First-principles data

We ran r2SCAN on an O atom (bonded to 1 In, 1 Ga and 1 Zn; 4.00 Å from the defect) at an O vacancy (charge 0; the missing O was bonded to 2 In, 1 Ga and 1 Zn; nearest metals In at 1.8 Å, Zn at 1.9 Å, Ga at 2.2 Å, In at 2.7 Å and Zn at 3.2 Å) in InGaZnO4 (amorphous) (remark: not checked against measurements; a learned potential made the glass; with the core hole its sign may differ) and found that its initial-state O 1s binding-energy shift (relative to its element's mean in the defect-free film) is -0.64 eV and its initial-state O 1s binding-energy shift (relative to the same atom without the defect) is -0.06 eV.